With DFT (r2SCAN), we obtain for ordered Ga₀.₅Al₀.₅As in R3̄m, No. 166 a DOS near EF (about ±0.2 eV) of 0.474 states/eV per atom, an average vF of 7.228 10⁵ m/s, an orientationally averaged unscreened plasma frequency of 6.672 eV, a Drude ħω_p (ab-plane component) of 6.425 eV, a c-axis unscreened plasma energy of 7.140 eV and a direction-averaged ρλ of 9.795 10⁻¹⁶ Ω m².
Calculations on KGaTe₂ in I4̄2d, No. 122 with PET-OMat-S+D3(BJ) (machine-learned potential) yield a heat of formation of -0.64 eV per atom.
Calculations on ordered PbS₀.₈Te₀.₂ in P3m1, No. 156 with DFT (PBEsol) yield a volume of 34.1 Å³/atom.
Calculations on Ca₂Pt₅AuAl₄ in Cmmm, No. 65 (uniaxially strained by +1.5% along [001]) with optB88-vdW yield a volume of 18.4 Å³/atom.
Calculations on Ta₅Pd in Cmmm, No. 65 with PET-OMAD-S (machine-learned potential) yield a volume of 17.1 Å³/atom.
With hybrid DFT (HSE06), we obtain for chalcopyrite CuInS₂ (+2% (001) biaxial strain) a min. optical phonon freq. at Γ (imag. as negative) of 70.50 cm⁻¹.
Calculations on TiTaAlC in P6₃mc, No. 186 with hybrid DFT (HSE06) yield a heat of formation of -0.80 eV per atom.
Calculations on PbCdSn₂Se₄ in Pmmm, No. 47 with MACE-MPA-0 (machine-learned potential) yield a volume of 27.2 Å³/atom.
With r2SCAN+rVV10, we obtain for YCrF6 in R-3 (-3% biaxial strain in the (0001) plane) a net spin moment of 0.38 μB per atom.
With hybrid DFT (HSE06), we obtain for Ti₅Ru₃ in P4/mmm, No. 123 (remark: without LO-TO splitting) a maximum zone-center phonon frequency (no LO-TO splitting) of 362 cm⁻¹.
With DFT (r2SCAN), we obtain for BaAg2P4 in Fddd a theoretical Eg of 0.15 eV.
Calculations on Pd₂PtAl in P4/mmm, No. 123 with hybrid DFT (HSE06) yield a K0 of 194 GPa.
Calculations on Pb₃MgSe₂Te₂ in R3m, No. 160 with PET-MAD-S 1.6 (machine-learned potential) yield a K0 of 43 GPa.
With DFT (PBEsol), we obtain for Ba3Al3Ge2SbO14 in P321 a min. optical phonon freq. at Γ (imag. as negative) of 81.81 cm⁻¹, an average ε∞ of 3.412, a directionally averaged long-wavelength refractive index of 1.847 and a birefringence Δn (ne − no) of -0.002.
Calculations on Ca₅B₃O₉F in Cm, No. 8 (at a pressure of 8 GPa) with DD-RSH-CAM yield a theoretical Eg^dir of 8.851 eV.
With rigid-ion Morse (force field), we obtain for MgZn₂O₃ in I4/mmm, No. 139 (+2.25% (001) biaxial strain, out-of-plane dimension fixed) a strain energy per atom of 11.19 meV atom⁻¹ and an avg. in-plane stress (+ = tension) of 8.024 GPa.